{"formula": "bare W(110) vs. amorphous Si3N4 (4.3 nm⁻² NH2, 4.3 nm⁻² NH)", "case": "initial uptake of (cyclopentadienyl)trimethoxohafnium after the inhibitor acetic acid (100 Pa; a layer with a one-molecule gap in each cell wherever it stays), P_prec = 10 Pa", "xc": "transition-state theory on r2SCAN+rVV10 (no better than guessing on published processes)", "remark": "this method missed its lab check on sticking probabilities; first steps on ideal surfaces, not a film's selectivity; one patch of a glass that a learned potential made; the slab has a lower form; this approach missed its lab check on selectivity; uptake on Si3N4 may be too low; uptake on W(110) may be too low", "log10 of the ratio of the uptake rate on W(110) to that on Si3N4 at 150 °C": -15.4, "log10 of the ratio of the uptake rate on W(110) to that on Si3N4 at 250 °C": -12.6, "log10 of the ratio of the uptake rate on W(110) to that on Si3N4 at 350 °C": -10.7}
{"formula": "Al(CH3)2F* dissociation to Al(CH3)2* + F* at the (111) surface of rhodium", "xc": "harmonic transition-state theory on optB88-vdW//rev-vdW-DF2", "remark": "the same calculation in rev-vdW-DF2 missed its lab check on barriers", "log10 kf(200 °C) in s⁻¹": -1.8, "log10 kf(300 °C) in s⁻¹": 0.8, "log10 kf(400 °C) in s⁻¹": 2.7, "log10(k_rev/s⁻¹) at 300 °C, per site at unit coverages": 12.0, "log10 of the reaction probability per incident gas molecule at 300 °C": -0.8}
{"formula": "aqueous conversion of [Cd(NH2OH)(H2O)5]²⁺ (octahedral, singlet, ligand bound by 1 amine N, protonated at O on N) to [Cd(NH2OH)(H2O)6]²⁺ (pentagonal bipyramidal, singlet, ligand bound by 1 amine N, protonated at O on N)", "case": "balanced by liquid water; ligand, in any protonation state: hydroxylamine", "xc": "r2SCAN-D4/SMD//B3LYP-D4 with no outer waters", "remark": "not checked against measurements", "ΔG⦵ at 25 °C [kJ mol⁻¹]": 7.8}
{"formula": "diamond cubic Si", "sg": "Fd-3m, no. 227", "case": "As_{Si}-C_{i} associate, spin-polarized, total moment 0 μB at charge state +1 and 1 μB at charge state 0, not the lowest-energy structure but a metastable one at charge state 0", "xc": "HISS", "remark": "such values missed their lab check", "vertical emission energy for radiative capture of an electron by the defect in charge state +1 [eV]": 0.38, "vertical photoionization energy for electron emission from charge state 0 [eV]": 0.60, "vertical emission energy for radiative hole capture at charge state 0 [eV]": 0.82, "vertical hole photoionization energy of the defect in charge state +1 [eV]": 1.04}
{"formula": "short-circuited SrRuO3/PbTiO3/SrRuO3 (001) capacitor with a tetragonal P4mm film and SrO-terminated electrodes", "case": "thickness 21 cation planes, terminated by TiO2, SrRuO3 in the cubic perovskite structure strained to match the ferroelectric, abrupt junctions, single-domain state", "xc": "PBEsol on r2SCAN+rVV10 geometries", "remark": "the same calculation in r2SCAN+rVV10 missed its lab check; sensitive to spin; carriers spilled into the film in r2SCAN+rVV10, so barriers and fields reflect a pinned band edge, not the interface; includes any change in the interface's bonding", "change in the interfacial barrier EC − EF on ferroelectric switching (P away from minus toward the electrode) [eV]": 1.46}
{"formula": "bare TiN(100) surface", "case": "reaction [C5H9O2]* + Ru(EtCp)2 → EtCp* + [C5H9O2]Ru(EtCp)* (Ru(EtCp)2 = bis(ethylcyclopentadienyl)ruthenium) at a full inhibitor layer of pivalic acid (bound by tBuCOOH → C5H9O2* + ½ H2; 3.9 per nm²), surface cell area 1.78 nm², p = 10 Pa", "xc": "transition-state theory on rev-vdW-DF2//r2SCAN+rVV10", "remark": "not checked against measurements; from a constrained structure, not a true saddle; its electronic state is in doubt; the final products' energy is unknown; the reference layer relaxed to a lower form; with estimated vibrations", "log10(net TOF / s⁻¹) at 150 °C, without competing reactions": -119.6, "log10(net TOF / s⁻¹) at 250 °C, without competing reactions": -96.9, "log10(net TOF / s⁻¹) at 350 °C, without competing reactions": -81.5}
{"formula": "ion-pair production in the gas phase (e + SiF2(NH3) → SiF(NH3)⁺ + F⁻ + e)", "xc": "PBE0-D3(BJ)//ωB97X-D3(BJ)", "remark": "not checked against measurements", "Eth (thermochemical, 0 K) [eV]": 9.11}
{"formula": "aqueous oxidation of the Si-C bond of SiF3-CH3 (a cluster model of a low-k organosilicate) by peracetic acid", "case": "1 M etchant, +3 explicit H2O, multi-step oxidation", "xc": "ωB97M-V/SMD//B3LYP-D4", "remark": "this method missed its lab check", "electronic energy of the pre-reaction complex with respect to the separated reactants [kJ mol⁻¹]": -23.4, "electronic energy of the first transition state relative to the separated reactants (2 Si-O bonds form and H transfer) [kJ/mol]": 23.9, "relative electronic energy of the adduct intermediate (separated reactants set to zero) [kJ mol⁻¹]": -11.6, "E_elec(PC) rel. to isolated reactants [kJ mol⁻¹]": -383.3}
{"formula": "uncovered (110) face of molybdenum", "case": "surface Mo atom (bonded to 10 Mo, and to O of the adsorbate; 0.1 Å above the adsorbate-free surface's top heavy atom; one of 2 alike) beside intact adsorbed iPrOH, 0.89 nm⁻² coverage", "xc": "r2SCAN ΔSCF on r2SCAN+rVV10 geometries", "binding energy of the Mo 3d5/2 photoemission line (zero at the Fermi level, calibrated using one measured line) [eV]": 227.81, "Mo 3d5/2 binding energy shift relative to the substrate peak [eV]": -0.09, "initial-state contribution to the Mo 3d5/2 core-level shift relative to the substrate peak [eV]": 0.05, "relaxation contribution to the Mo 3d5/2 chemical shift with respect to the substrate peak [eV]": -0.14}
{"formula": "hydrogen-passivated silicon (111) surface", "case": "reaction H* + H* → H2(g) (recombinative desorption) at two neighbouring top atoms (Si-H and Ge-H), surface cell area 1.15 nm²", "xc": "transition-state theory on rev-vdW-DF2//r2SCAN+rVV10", "remark": "r2SCAN+rVV10 missed its lab check on barriers", "log10 k (k in s⁻¹) at 400 °C": 0.3, "log10 k (k in s⁻¹) at 600 °C": 3.4, "log10 k (k in s⁻¹) at 800 °C": 5.4, "log10 k (k in s⁻¹) at 1000 °C": 6.8}
{"formula": "ABC-type thermal ALD of RuSi (A = RuF5, B = SiH4, C = H2) on the Ru/Si termination of CsCl-type RuSi(110)", "case": "doses: 10 Pa for 2 s then 100 Pa for 10 s then 100 Pa for 10 s, with 5 s purges", "xc": "a mean-field microkinetic model on optB88-vdW//rev-vdW-DF2 (worse than guessing on published processes)", "remark": "this model missed its lab check; some by-products' volatility is assumed; saturation is unsure, as dense layers rebuild the surface; no growth of RuSi; that may be false, as this functional puts deposition too far uphill; the amount may depend on the film's assumed reach; a gap in growth may be false, as a full layer can jam in the model", "net Ru atom uptake per ALD cycle at 300 °C [atoms/nm²]": 0.10, "net Si atom uptake per ALD cycle at 300 °C [atoms/nm²]": 0.16}
{"formula": "ScAl7N8", "sg": "Cm", "case": "Y on Sc's site, an ordered alloy", "xc": "r2SCAN with HSE06 band edges + a polaron self-interaction correction", "remark": "less sure for a partly filled d or f shell; the host's gap may be too narrow", "donor level (+1/0) above Ev [eV]": 0.81, "donor level (+1/0) below Ec [eV]": 4.54}